GaN, B<sub>Ga</sub>–Va<sub>Ga</sub> pair, charge -3, C1 symmetry; RPBE at r2SCAN's lattice (remark: the defect has a further local mode, which wasn't calculated; further local modes may be missing); d<sub>min</sub>(B–N) at the defect: 1.520 Å